- single Sb atom on freestanding 1T-TiS2 monolayer with one S vacancy in the top S layer, landing site when arriving from above: r2SCAN+rVV10 (remark: this method missed its lab check) height above the sheet's mid-plane 2.26 Å
- clean copper (111) surface, reaction Ru(EtCp)2 → C14H17Ru* + H* (by C-H scission; Ru(EtCp)2 = bis(ethylcyclopentadienyl)ruthenium) at a full inhibitor layer of pyridine (bound by pyridine → C5H4N* + ½ H2; 4.7 per nm²), at a gas pressure of 10 Pa, in a 1.48 nm² simulation cell: transition-state theory on r2SCAN+rVV10 (remark: not checked against measurements; assumes that the H is carried off; the inhibitors move aside, over an unknown barrier; with estimated vibrations) log10 of the net rate per site in s⁻¹, ignoring competing reactions (150 °C) -22.1, log10 of the net rate per site in s⁻¹, ignoring competing reactions (250 °C) -18.0, log10 of the net rate per site in s⁻¹, ignoring competing reactions (350 °C) -15.2
- MgCp2 adsorbed on Si(100)-(2×1), with one NH2 and one H on each dimer, and every NH2 on the same side of the row, coverage 0.85 per nm², intact: r2SCAN+rVV10 (remark: partly dissociated, with a bond stretched by over 18%) shortest bond from adsorbate Mg to surface N 2.25 Å, largest change in Mg-C bond length on adsorption 1.167 Å, largest change in C-C bond length on adsorption -0.012 Å
- Ag (Fm-3m, No. 225), free-standing (110) slab, 1.16 nm thick,, conduction along [1-10] at 300 K, 8 atomic planes thick: RPBE on rescaled r2SCAN geometries (remark: not checked against measurements) ballistic conductance per width 13.7 G₀/nm, ballistic conductance per cross-sectional area 0.891 ×10¹⁵ S/m², ratio to the bulk's ballistic conductance per area 1.03, ratio to the bulk's conductivity (at the same constant relaxation time) 0.988
- SrPdTl2 intermetallic (Cmcm, No. 63), r2SCAN-relaxed structure, a < c < b: HSE06 + Boltzmann transport with a constant mean free path (remark: the same calculation in r2SCAN missed its lab check; a component's sign depends on the scattering that is assumed) ordinary weak-field Hall coefficient at 295 K (negative if electron-like) (field along a) -2.74 ×10⁻¹⁰ m³/C, ordinary weak-field Hall coefficient at 295 K (negative if electron-like) (field along b) 0.202 ×10⁻¹⁰ m³/C, ordinary weak-field Hall coefficient at 295 K (negative if electron-like) (field along c) -1.24 ×10⁻¹⁰ m³/C, ordinary weak-field Hall coefficient at 295 K (negative if electron-like) (averaged over directions) -1.26 ×10⁻¹⁰ m³/C
- gas-phase dissociative electron attachment e⁻ + SiF3(OtBu) → SiF2(OtBu)⁻ + F: PBE0-D3(BJ)//ωB97X-D3(BJ) (remark: not checked against measurements) thermochemical threshold energy at 0 K 4.95 eV
- InGaZnO4 (amorphous, 6.9 surface OH per nm²), reacted AlEt3 (split into C4H10Al (on O) and C2H5 (on Ga)), at a coverage of 0.86/nm²: r2SCAN on r2SCAN+rVV10 geometries (remark: one small patch, and a learned potential made the glass; the surface is metastable, as it has a lower form; other products may be lower) shift of the vacuum level by the adsorbate (relative to the adsorbate-free surface) -0.22 eV
- theta-Al2O3 (100) slab model (space group C2/m, 8 cation layers, no substrate), indexed with a = 11.8 Å, b = 2.9 Å, c = 5.6 Å, no adsorbates: r2SCAN+rVV10 (remark: not checked against measurements) surface stress along the cell's 2.90 Å edge (positive if tensile) 3.90 N/m, surface stress perpendicular to the cell's 2.90 Å edge (positive if tensile) 1.83 N/m, magnitude of the shear surface stress along the cell's 2.90 Å edge 0.00 N/m
- bare monoclinic HfO2(001), surface Hf atom (bonded to 5 O, and to 2 Cl of the adsorbate; 0.7 Å below the adsorbate-free surface's top heavy atom) beside reacted TiCl4 (split into Cl3Ti (on Hf and O) and Cl (on Hf)), coverage 0.95 per nm²: PBEsol ΔSCF on r2SCAN+rVV10 geometries (remark: its lab check passed, but had no case like this; the surface is metastable, as it has a lower form; its calibration, in a metal, may not carry over; other products may be lower; less sure for a transition metal in a compound) core-level Hf 4f7/2 binding energy (from the vacuum level of the adsorbate-free surface, calibrated to one measured line) 21.84 eV
- the gas-phase dissociative electron attachment e⁻ + TaCl4(OSiMe3) → TaCl3(OSiMe3) + Cl⁻: B2GP-PLYP-D3(BJ)//ωB97X-D3(BJ) (remark: not checked against measurements) thermochemical threshold energy at 0 K 0.58 eV
- amorphous 1:1:2 indium-gallium-zinc oxide, metal atom (of those within 4 Å) whose 1s level changes most at an O vacancy (charge +2): HSE06 on r2SCAN geometries (remark: such values missed their lab check, which had only other elements; a learned potential made the glass; most sites include a lasting rearrangement of the glass) size of the quadrupole coupling C_Q of ¹¹⁵In (mean over 6 sites where that is In) 307 MHz, size of the quadrupole coupling C_Q of ¹¹⁵In (lowest of 6 sites where that is In) 191 MHz, size of the quadrupole coupling C_Q of ¹¹⁵In (highest of 6 sites where that is In) 403 MHz, scatter (1σ) of the size of the quadrupole coupling C_Q of ¹¹⁵In (over 6 sites where that is In) 79 MHz
- freestanding Hf0.5Zr0.5O2 membrane with (100) faces and 6 cation layers, derived from the polar oIII polymorph (Pca2_1), polar axis c, Hf and Zr in alternate planes, 1×2 cell, bare, doped with 1 Ti for Hf per 51 Å² cell, dopants in the second cation layer at the face with the lower vacuum level before doping: r2SCAN on r2SCAN+rVV10 geometries (remark: the same calculation in r2SCAN+rVV10 missed its lab check; the doped film is only metastable with the dopants in the middle) segregation energy from the film's middle (negative if favorable) -0.011 eV per Ti
- wurtzite CoO(0001) with 5.7 bridging OH per nm² (a model of cobalt's native oxide), reaction Ru(tmm)(CO)3 → Ru(tmm)(CO)2* + CO (Ru(tmm)(CO)3 = tricarbonyl(trimethylenemethane)ruthenium), 1.40 nm² cell: r2SCAN+rVV10 length of the new Ru-O bond in the product 2.23 Å
- elementary step Al(C2H5)3F* + * → Al(C2H5)2F* + C2H5* on Al-terminated RuAl(100): RPBE//rev-vdW-DF2 (remark: no saddle, as the path falls straight to the products) energy of the proposed path's top above the adsorbed reactant 0.37 eV
- polar orthorhombic (Pca21) Hf0.5Zr0.5O2 with Ce on 6.25% of the cation sites, stress-free, one quasi-random Hf15Zr15Ce2O64 cell: PBEsol (remark: not checked against measurements) Hill bulk modulus 212 GPa, Hill shear modulus 103 GPa
- amorphous 3:1:2 indium-gallium-zinc oxide, Ga atom (bonded to 5 O; 2.40 Å from the defect) at an O vacancy (charge +2; the missing O was bonded to 2 In and 1 Ga; nearest metals Ga at 2.4 Å, In at 2.6 Å, Ga at 3.2 Å, In at 3.3 Å and Zn at 3.4 Å): r2SCAN (remark: not checked against measurements; a learned potential made the glass; without the cell's charged background, about 0.2 eV higher per unit of positive charge; with the core hole its sign may differ) initial-state Ga 1s binding-energy shift (relative to its element's mean in the defect-free film) 0.07 eV, initial-state Ga 1s binding-energy shift (relative to the same atom without the defect) 0.22 eV